Calculated properties

1. h-boron nitride [#194], C_N-Mg_B, at the measured lattice, charge +1, spin 1/2, about Cs symmetry: HSE06 hybrid DFT net spin on all the B atoms 0.02 electrons, net spin on all the C atoms -0.10 electrons, net spin on all the Mg atoms 0.01 electrons, net spin on all the N atoms 1.08 electrons